Simulation summary

1. DyYbHf (Pmmn): r²SCAN (remark: 4f moments left out; the magnetic order is undecided) magnetic moment 0.04 μB per atom
2. Ga₂SiTe₅ (Pnnm): r2SCAN+rVV10 magnetic moment 0.00 μB per atom
3. BaFeTe₃ (C2): r²SCAN V/N 33.5 A^3/atom
4. In₄C (P3̄m1): r²SCAN ΔH_f 0.04 eV per atom
5. YCo(BO₃)₂ (C2/c): r2SCAN+U largest local moment 3.00 Bohr magnetons, net magnetization 0.00 T, energy advantage of parallel spin alignment over the best alternative arrangement -22 meV per magnetic atom
6. Cu₃Ti₂TaO₈ (C2): r²SCAN mean discharge potential against lithium with a lower cut-off of 0.05 V 0.95 V, capacity for lithium uptake on discharge to 0.05 V 720 mAh/g, volume change on Li uptake down to 0.05 V 56 %
7. VCuSi (P4/nmm): r²SCAN ΔH_f -0.32 eV per atom
8. K₄MgTi₃S₈ (R3̄m), u: 5.3, j: 0.68, double counting: fixed, bands: r2scan, kelvin: 600: r2SCAN+DMFT at 600 K with U = 5.3 eV, J = 0.68 eV and a fixed double counting, paramagnetic DMFT-calculated electronic gap of the paramagnet 0.0 eV, DMFT long-time local moment along one axis in the paramagnetic state, maximum over sites 0.41 Bohr magnetons, largest DMFT instantaneous on-site magnetic moment (z component) 1.47 Bohr magnetons